Simulation summary

With B2GP-PLYP-D3(BJ)//ωB97X-D3(BJ), we obtain for gas-phase negative ion formation via e⁻ + LaBr2(NH2) → LaBr(NH2) + Br⁻ (remark: not checked against measurements) a thermochemical threshold energy at 0 K of 1.51 eV.